Computed values

cleavage of the Mo–O bond by HF in water for the MoO<sub>2</sub>(OH)-OMoO<sub>2</sub>OH cluster model of MoO<sub>3</sub>, extra explicit waters: 2, etchant: 1 M, path: new group binds to the metal first / r2SCAN-D4/SMD//B3LYP-D4 (remark: this method missed its lab check; the change with temperature is unreliable; the metal has fewer neighbors than in many solids, so may react far more easily than its film; the metal may hold too few waters; ωB97M-V's barriers on metals are below measured ones; forms with a further bridge, which can be much lower, were left out) / lg(k/s⁻¹) per bond from Eyring theory at 80 °C and c(etchant) = 1 mol/L: 6.7
ZrN in Fm-3m, O trapped at a vacancy of Zr, O next to 3 Zr and 4 N, including the vacancy's formation, O taken from H2O with release of H2, removed Zr referred to the pure element / RPBE on rescaled r2SCAN geometries (remark: not checked against measurements; a site further from the vacancy may bind it more) / dissolution energy neglecting zero-point vibrations: 4.38 eV / solution energy with zero-point vibrational energy (ZPVE) evaluated at the r2SCAN level: 4.19 eV
α-cristobalite SiO2(101) with 4.9 single silanols per nm², band of the O-H stretch of weakly hydrogen-bonded OH bonded to Si (the lower in wavenumber of 2 such; 2 modes per cell) at the reacting site before the step O-H* + SiMe3(OEt) → O-SiMe2(OEt)* + CH4, 1.6 nm² cell / rev-vdW-DF2 (remark: not checked against measurements) / surface-normal component of the infrared intensity per cell: 33 km/mol
dissociation of adsorbed CH<sub>3</sub>F into CH<sub>3</sub>* and F* on Al-terminated ZrAl<sub>3</sub>(110) (D0₂₃ structure) / RPBE//rev-vdW-DF2 (remark: not checked against measurements) / Δ<sub>r</sub>E for separately adsorbed species: -2.34 eV
AlN (0001) face with adsorbed fluorine (F/top-layer Al atomic ratio = 0.75), surface Al atom (bonded to 3 N, and to Cl of the adsorbate; 1.7 Å below the adsorbate-free surface's top heavy atom) beside reacted SiMe3Cl (split into C3H9Si (on F) and Cl (on Al)), surface coverage 1.00 nm⁻² / r2SCAN ΔSCF on r2SCAN+rVV10 geometries (remark: its lab check passed, but had no case like this; the slab has an unscreened polarization field; the slab's own field lowers the top's lines by roughly 0.55 eV against the substrate's; its calibration, in a metal, may not carry over; other products may be lower) / Al 2p3/2 binding energy (referenced to the vacuum level of the adsorbate-free surface, calibrated to one measured line): 79.95 eV
a-Ga-Zn-O (cation ratio Ga:Zn = 2:1), Zn atom (bonded to 4 O; 3.68 Å from the defect) at interstitial H (charge +1; as a hydroxyl; nearest metals Zn at 2.3 Å, Ga at 2.4 Å, Zn at 2.5 Å, Ga at 2.7 Å and Ga at 3.2 Å) / DFT (r2SCAN) (remark: not checked against measurements; a learned potential made the glass; includes a lasting rearrangement of the glass; without the cell's charged background, about 0.2 eV higher per unit of positive charge; with the core hole its sign may differ) / initial-state chemical shift of the Zn 1s binding energy from its mean in the defect-free film: 0.55 eV / change in the atom's initial-state Zn 1s binding energy on introducing the defect: -0.01 eV
the reaction NiCp(NO)* → Ni(Cp)* + NO* on Si-terminated NiSi2(111) precovered with 5.2 I per nm², 1.15 nm² cell / rev-vdW-DF2 / Ni-N separation at the saddle point for the dissociating bond: 2.63 Å / magnitude of the TS imaginary frequency with the slab atoms held fixed: 80 cm⁻¹ / q<sub>Bader</sub>(ads) at the TS: -0.63 e / zero-point energy contribution to the forward activation barrier: -0.01 eV
gas-phase reaction CoCp2 + Si(NH2)4 → Co(NH2)Cp + Si(NH2)3(cyclo[CHCHCHCHCH]), second reactant: a molecular model of an amino group; surface modeled: silicon nitride / ωB97M-V//ωB97X-D3(BJ) (remark: not checked against measurements; the saddle lies below the separated products; another of the model's groups binds in the highest saddle, which may lie too low) / transition-state enthalpy relative to the free reactants at 298 K for the quartet pathway: 117.1 kJ/mol
a-In-Ga-O (cation ratio In:Ga = 2:1), O atom (bonded to 2 In and 1 Ga; 3.80 Å from the defect) at interstitial H (charge -1; as H on metal; nearest metals In at 1.7 Å, Ga at 2.6 Å, In at 2.8 Å, In at 3.0 Å and In at 3.4 Å) / DFT (r2SCAN) (remark: such values missed their lab check; a learned potential made the glass; usually not the lowest form at this charge; includes a lasting rearrangement of the glass) / ¹⁷O C_Q: 2.61 MHz / EFG asymmetry parameter η: 0.50
amorphous In-Ga-Zn-O (In:Ga:Zn = 3:1:1), O atom (bonded to 2 In and 1 Zn; 3.23 Å from the defect) at an O vacancy holding one H (charge +1; as H on metal; the missing O was bonded to 2 In and 1 Ga; nearest metals Ga at 1.8 Å, In at 2.1 Å, In at 2.6 Å, In at 3.2 Å and In at 3.7 Å) / HSE06 on r2SCAN geometries (remark: such values missed their lab check; a learned potential made the glass; the sign means little, as η is near 1) / ¹⁷O C_Q: 5.43 MHz
unmodified RuAl (110) surface, ordered monolayer of the phosphonic acid C11H25O3P (R-PO(OH)2 → RPO3H* + ½ H2, R = undecyl), 3.19 molecules per square nanometre, with 2 in the computational cell / optB88-vdW on rev-vdW-DF2 geometries (remark: this kind of calculation missed its lab check; r2SCAN+rVV10's magnetism here may be an artefact; such changes were mostly too negative; noisy by about 0.05 eV) / change in work function after coating (Δφ): -1.46 eV
m-hafnium oxide, Lu<sub>Hf</sub>-Lu<sub>Hf</sub> complex, M<sub>tot</sub> = 1 μ_B at q = +1, M<sub>tot</sub> = 0 μ_B at q = 0 / HISS (remark: such values missed their lab check) / vertical emission energy for recombination of a conduction band electron with the defect in charge state +1: 4.12 eV
inward migration of atomic oxygen at the (111) surface of copper, 5.9 at./nm² of adsorbed O (3 per simulation cell), surface-to-subsurface migration of the weakest-bound atom between its most stable sites, final depth up to 2.15 Å, others as surface spectators / RPBE + harmonic transition-state theory on rescaled rev-vdW-DF2 geometries and vibrations (remark: not checked against measurements; rough, as the saddle is mainly a motion of other atoms; the saddle leads to a state with another adatom moved) / lg(k/s⁻¹) at 200 °C: -0.4 / lg(k/s⁻¹) at 300 °C: 2.0 / lg(k/s⁻¹) at 400 °C: 3.7
a-In-Zn-O (cation ratio In:Zn = 1:3), O atom (bonded to 4 In at 2.11 to 2.51 Å), quenched, defect-free, sample ID 6 / LAK on r2SCAN geometries (remark: such values missed their lab check; a learned potential made the glass) / ¹⁷O C_Q: 1.84 MHz
cobalt in Fm-3m, #225, substrate-free layer, 1.1 nm thick, parallel to the (110) plane, conduction along [001] at 300 K, 9 atomic planes thick / DFT (PBEsol) (remark: not checked against measurements; a lower magnetic state may have been missed) / conductance per unit width in the ballistic limit: 19.9 G₀/nm / ballistic conductance per unit area: 1.40 ×10¹⁵ S/m² / ballistic conductance per unit area relative to bulk: 0.803 / ratio of electrical conductivity to that of the bulk for a common constant relaxation time: 0.734 / percentage of ballistic conductance carried by majority-spin electrons: 34 %
(10-10) surface of GaN, capped with one F per top-layer Ga and one H per top-layer N, after removal of 2.0 N per nm² with 3 F put in place of each, reaction N(surface) + 3 HF(g) → 3 F(surface) + NH3(g), 0.99 nm² supercell / rev-vdW-DF2//r2SCAN+rVV10 (remark: not checked against measurements; a rebuilt layer, which a real surface needn't reach) / mean ΔE<sub>rxn</sub> from zero up to this coverage: -1.09 eV / coverage-averaged reaction energy, 1.0 nm⁻² → this coverage: -1.60 eV
amorphous In-Ga-Zn-O (In:Ga:Zn = 1:1:2), Zn atom (bonded to 4 O at 1.90 to 2.05 Å), quenched, defect-free, sample ID 8 / r2SCAN with semicore states (remark: such values missed their lab check; a learned potential made the glass) / nuclear quadrupole coupling constant C_Q of ⁶⁷Zn: 23.3 MHz
bare α-Al<sub>2</sub>O<sub>3</sub>(1-102) slab, ordered monolayer of the sulfonic acid C18H38O3S (R-SO3H → RSO3* + H*, R = octadecyl, H* on a surface anion), 4.11 molecules per square nanometre, with 1 in the computational cell / r2SCAN+rVV10 on rev-vdW-DF2 geometries (remark: not checked against measurements) / ΔE<sub>rxn</sub> per molecule (vs uncoated surface + gas, negative if favourable): -5.16 eV
NH<sub>2</sub>/OH/NH-terminated a-Si<sub>2</sub>N<sub>2</sub>O (1.7, 3.4 and 3.4 groups/nm², respectively), etch step (*NH)2(*O)Si(OH) + HCl(g) → (*NH)2SiCl(OH) + *OH (HCl breaking the Si-O back bond), at the Si atom initially bonded to two O (1.62, 1.66 Å) and two N (1.70, 1.73 Å), 1.66 Å bond cleaved, 1.18 nm² surface cell / r2SCAN+rVV10 (remark: one patch of a glass that a learned potential made; one site of one small amorphous model; the saddle covers only a later part of the step; the surface is metastable, as it has a lower form; so low a frequency is only rough) / lower limit on the imaginary-mode frequency ν<sub>i</sub> at the saddle point: 96 cm⁻¹
added chlorine atom in amorphous Ti<sub>35</sub>Al<sub>15</sub>N<sub>50</sub>, in one cell, at the most stable site, with nearby atoms Al 2.47, Ti 2.47, Ti 2.57, Al 2.74, N 2.79, N 2.83 Å away, without zero-point energy / DFT (r2SCAN) (remark: not checked against measurements; the glass itself settled at a site, which makes this unsure; a cell of the glass isn't fully settled; a most stable site has a host atom moved to another place, and a lower one may have been missed; a learned potential made the glass) / energy of solution per solute atom at the most favorable site with respect to gas-phase Cl<sub>2</sub>: -2.25 eV
H-saturated diamond(100)-(2×1) dimer rows, one H per dimer atom, etch step (*C)2(*CH)CH + Cl2(g) → (*C)2CHCl + *CHCl (Cl2 breaking the C-C dimer bond), 1.01 nm² supercell / HSE06-D3(BJ)//r2SCAN+rVV10 (remark: not checked against measurements) / E(product) − E(separated reactants): 1.76 eV / energy of reaction at the most stable site found, referenced to the separated reactants: 1.07 eV
free-standing ZrO<sub>2</sub> slab (parent phase: tetragonal P42/nmc, orientation: (101), cation layers: 6), indexed on a 3.6 × 3.6 × 5.2 Å cell, with 2 H2O taken up on each face, doped with 2 Gd for Zr and 1 O vacancy per 45 Å² cell, dopants in the second cation layer / PBEsol on r2SCAN+rVV10 geometries (remark: not checked against measurements; includes a lasting rearrangement of the host; sensitive to the arrangement of H) / change in vacuum-level offset upon doping (face nearer the dopants minus far face): -0.65 eV
near-interface O vacancy complexed with 2 H atoms at HfO<sub>2</sub>/Ge(001), 0.4 Å into amorphous HfO<sub>2</sub> from interface 1, the upper Ge(001) face against HfO<sub>2</sub> / HISS (remark: one site in one model; includes a wider rearrangement of the stack; not checked against measurements) / passivation energy gain relative to 2 free H atoms (positive = bound), for charge 0 both with and without the added atoms: 5.55 eV / dissociation energy into 2 free H atoms, Fermi level at the CBM of Ge: 5.55 eV
PtCl2(CO)2 on PtSi(011) (axes b < a < c), Si termination, precovered with 5.7 Cl per nm², surface cell area 1.58 nm² / rev-vdW-DF2 (remark: this method missed its lab check on clean surfaces) / surface binding energy of the adsorbate, E<sub>b</sub> (negative if bound): -0.42 eV
monoclinic ZrO2 in P21/c, Ni on Zr's site, charge 0, spin 1, about C1 symmetry, nucleus: Ni with 6 O at 1.86 to 2.18 Å, part of the defect and with the most spin / DD-PBE0 on HSE06 geometries (remark: transition-metal guests' couplings missed their lab check; a lower, rearranged state exists; much of the isotropic part may be the PAW potential's error; the orbital term is left out, and may be large) / ⁶¹Ni isotropic hyperfine coupling constant a<sub>iso</sub>: 20.9 MHz
a-Zr<sub>2</sub>Al<sub>2</sub>O<sub>7</sub>, reaction Zr-O + H2 → Zr-H + H-O of one molecule with one Zr-O bond, barrier top at a typical 2.17 Å bond, attacked Zr 7-fold coordinated by O, leaving O bound to 1 Al and 2 Zr at 97° and 107° to the bond / r2SCAN+rVV10 (remark: a learned potential made the glass; other bonds change too; the attacked bond doesn't fully break) / separation between the Zr under attack and the departing O: 2.43 Å / r(Zr_attacked–H_mol) for the molecule's attacking atom: 2.06 Å / H···H distance (attacking atom of the molecule to transferred atom): 1.22 Å / O(leaving)–H(transferred) distance: 1.06 Å
cubic gallium arsenide, Au<sub>Ga</sub> center, charge +1, spin 3/2, about C3v symmetry, nucleus: As with 4 Ga at 2.45 to 2.46 Å, 6.19 Å from the atom with the most spin, mean of 6 alike / r2SCAN on HSE06 geometries (remark: the ground state is unsure) / ⁷⁵As nuclear quadrupole coupling constant: 9.98 MHz / N↑ − N↓ in the atom's Voronoi cell: 0.043 electrons
vacancy-compensated Zn-doped Pca2₁ ZrO<sub>2</sub>, Zn on 3.12% of cation sites and vacancies on 1.56% of O sites, Zr<sub>31</sub>ZnO<sub>63</sub> SQS (one configuration), (001) film strained biaxially by +2%, collective polarization reversal with role reversal of polar and spacer layers / HSE06 on r2SCAN+rVV10 geometries / calculated band gap E<sub>g</sub> (at the transition state): 5.07 eV
Al<sub>2</sub>O<sub>3</sub>/GaN(0001) interface, Al atom (bonded to 1 H at 1.62 Å and 4 O at 1.86 to 1.91 Å; bonded to the added H; 4.3 Å into the amorphous Al2O3 from the interface at the Ga face (0001) of GaN) at interstitial H (charge -1; 5.2 Å into the amorphous Al2O3 from the interface at the Ga face (0001) of GaN) in a stack / PBEsol ΔSCF on HSE06 geometries (remark: atoms' shifts narrowly missed their lab check; one small model of the interface; the glass has partly ordered; atoms move off their sites; the frozen core made Al's shifts 12% off in test molecules) / Al 2p chemical shift from the average binding energy in the bulk-like region of the amorphous Al<sub>2</sub>O<sub>3</sub> in the absence of the defect: -1.20 eV / Al 2p core-level shift in the initial-state approximation, relative to the average for atoms inside the amorphous Al<sub>2</sub>O<sub>3</sub> in the absence of the defect: -0.95 eV / final-state term in ΔE<sub>B</sub>(Al 2p), taking the interior mean of the defect-free amorphous Al<sub>2</sub>O<sub>3</sub> as zero: -0.25 eV
Mo at the coincidence interface of Cu(111) with bcc Ta(110), one solute atom per 0.78 nm², matched at 14:10 surface cells, rotated by 10.2°, Ta strained by 3.1% and -2.7% / DFT (r2SCAN) (remark: this method missed its lab check; an idealized interface, with no sites tried inside the Ta; the conductor would break within itself first) / Δ(2γ_int) per solute atom in the Rice-Wang model, solute on the Cu fracture surface (negative = embrittling): 1.07 eV / work of separation with solute minus that without, per area (solute on the Cu side of the fracture): 0.22 J/m^2
WSi2 in I4/mmm, free-standing 1.14 nm thick (110) film, 5 atomic layers, with 5.6 F atoms/nm² adsorbed in an ordered layer on the top face / DFT (r2SCAN) (remark: magnetic here, unlike the bulk, perhaps spuriously; functionals differ widely on its moments) / max. site magnetic moment: 0.14 μB / minimum local magnetic moment (negative if antiparallel to the largest): 0.00 μB / net total of the atom-resolved magnetic moments (16-atom cell): 0.21 μB
equilibrium [GeF(H<sub>2</sub>O)<sub>2</sub>]⁺ + H<sub>2</sub>O ⇌ [GeF(OH)(H<sub>2</sub>O)<sub>2</sub>] + H⁺ in aqueous solution / ωB97M-V/C-PCM//B3LYP-D4 with no outer waters and a literature proton hydration energy (remark: the same calculation in ωB97M-V/SMD missed its lab check) / dissociation constant (pKa, 25 °C): -7.8